DFT results

Compound & Symmetry & Case & experiment & Functional & Result \\
\hline
Cs2 S3 Si1 & No. 12 & - & - & DFT (r2SCAN) & net magnetic moment μ 0.00 μB/atom \\
O5 Ru2 & No. 15 & - & - & DFT (r2SCAN) & energy gain of noncollinear order over the lowest collinear state 0.0 meV per magnetic atom; energy lowering due to spin noncollinearity with the structure frozen 0.0 meV per magnetic atom; E(lowest coplanar or collinear) − E(noncoplanar) 0.0 meV per magnetic atom; E(trial's own order) − E(lowest order found, collinear or not) 0.0 meV per magnetic atom; net magnetic moment per magnetic atom with unconstrained spin directions 0.00 μB; net magnetization after relaxing the spin orientations 0.00 T \\
Al1 Cu1 Te4 Zn2 & No. 82 & - & - & DFT (r2SCAN) & net magnetic moment μ 0.00 μB/atom \\
FePS & P21/c & (001) surface, no spin & - & DFT (r2SCAN) & surface energy per unit area 1.24 J/m² \\
Na2 O3 Zn2 & No. 14 & - & - & DFT (r2SCAN) & ΔE_f -1.58 eV per atom \\
C1 N1 Ti6 & No. 163 & - & - & DFT (r2SCAN) & mean interband contribution to Im ε between 800 and 2500 nm 36.0; average C_abs/V of a small sphere in water (λ = 700–1350 nm) 4.7 μm² per μm³; average C_abs/V of a small sphere in water (λ = 400–700 nm) 16.1 μm² per μm³ \\
magnesium orthovanadate & No. 64 & - & optical gap 3.85 eV (fundamental absorption boundary, optical absorption) & DD-r²SCANH & calculated electronic band gap 6.31 eV \\
Ti3Mn & Fm-3m & - & - & r²SCAN+rVV10 & maximum atomic magnetic moment μ_max 3.32 μB; spontaneous magnetization 0.23 T; modulus of the electron spin polarization P(E_F) 74 % \\